DFT results

Ni$_2$Si$_2$Zr in I4/mmm, tetragonal, vanadium-on-Si substitution, on 1 of 10 sublattice sites; OFR2; density of states within about 0.4 eV of the Fermi level 0.648 states/eV per atom